Crystal & Space group & System & Theory & Calculated band gap [eV] & observed \\
\hline
HfSn2Se6 & P-31m & - & HSE06+D3 & 1.0 & - \\
RuCo4Al5 & P4/mmm & - & hybrid DFT (HSE06) & 0.0 & - \\
ScHfZr2 & Pnma & (001) facet, 19.2 Å film & hybrid DFT (HSE06) & 0.0 & - \\
CdTe & P42/mnm & (100) facet, 11.9 Å film & hybrid DFT (HSE06) & 2.1 & bulk CdTe (phase not stated): band gap = 1.44 eV (298 K, one of two polymorphs) \\
Li2SrSe2 & P-3m1 & (11-20) facet, 10.7 Å film & HSE12s & 3.5 & - \\
LaRhNiP2 & P4/nmm & - & HISS & 0.0 & - \\
Sc6RuGa2 & P-62m & (10-10) surface, 13.2 Å film & DFT (r2SCAN) & 0.0 & - \\
HfMoGe & Pnma & (001) facet, 16.5 Å film & hybrid DFT (HSE06) & 0.0 & - \\
FeCo4 & R-3m & (0001) facet, 12.0 Å film & optB88-vdW & 0.0 & - \\
Nb2VWC3 & R3m & (11-20) surface, 4.6 Å film & r2SCAN+SOC & 0.0 & - \\
Pt3Ag2 & I4/mmm & (110) surface, 7.8 Å film & HISS & 0.0 & - \\
Zr3Co2RhCu3Si6 & F222 & - & DFT (r2SCAN) & 0.0 & - \\
Au4Cu4Ge & I4/mmm & - & r2SCAN+SOC & 0.0 & - \\
AuSb & R-3m & (11-20) facet, 8.2 Å film & hybrid DFT (HSE06) & 0.0 & - \\
Ti2Ni3Si4 & Cmce & - & DFT (r2SCAN) & 0.0 & - \\
Ag6Al & I4/mmm & - & DFT-LDA & 0.0 & - \\
TaNbSn & I4mm & - & HSEsol & 0.0 & - \\
La2GaTe & Cmcm & (001) facet, 17.4 Å film & hybrid DFT (HSE06) & 0.0 & - \\
Ni6CoPt & P-6m2 & - & PBEsol+SOC & 0.0 & - \\
NbPt6Ni2 & C2/m & - & vdW-DF3-opt2 & 0.0 & - \\
Ca9Te2SeC9 & P-62m & - & DD-RSH-CAM & 2.0 & - \\
Bi5SbS2Te7 & Cm & - & HISS & 1.1 & - \\
TiTaNbRu3 & P4mm & - & DFT (PBEsol) & 0.0 & - \\
LaYPd2In4 & Amm2 & (010) facet, 4.6 Å film & r2SCAN+D3(BJ)-ATM & 0.0 & - \\
In2Al3Sb5 & Imm2 & (010) facet, 11.1 Å film & DFT (PBEsol) & 0.5 & - \\
TaNbO5 & P4/nmm & - & DFT (PBEsol) & 2.6 & - \\
CsKO & C2/m & - & DFT-LDA & 0.5 & - \\
ScAg4 & I4/m & (110) facet, 13.8 Å film & MVS & 0.0 & - \\
Mo3N2 & R-3c & (10-11) facet, 8.3 Å film & hybrid DFT (HSE06) & 0.0 & - \\
Ba3Au & - & (11-20) film, about 14 Å thick, with Ag for the outermost Au & DFT (r2SCAN) & 0.0 & - \\
Cu5Al2Ga & Fmmm & - & EV93 & 0.0 & - \\
KSnH & Ama2 & (100) facet, 11.7 Å film & sX-LDA & 0.3 & - \\